Co12Ni3Pd (P-6m2) | r2SCAN (remark: doubtful: it includes the strain energy of another functional's geometry) | ΔH_mix relative to Co3Ni (P-6m2) and Co3Pd (P-6m2): 1.204 meV/atom